Calculated properties

r2SCAN+rVV10 gives a single Na adatom on Cu(100) a nearest-neighbour distance to Cu at the saddle point for the most facile hop of 2.72 Å, a z_TS − z_top(clean) for the lowest-barrier hop of 2.40 Å, a q_Bader(TS), lowest-barrier hop of 0.83 e and a magnitude of the adatom's Hirshfeld magnetic moment (spin only) at the easiest hop's transition state of 0.00 μB.